rev-vdW-DF2 gives H5P3O10 (P-1) (remark: doubtful) a hole mass (harmonic mean over directions) of 7.114 m_e.
DFT (PBE) gives a neutral Mo vacancy in WMo2Si6 (C222) (36-atom cell, from the pure elements) (remark: doubtful: it includes the strain energy of another functional's geometry) a formation energy of 2.63 eV.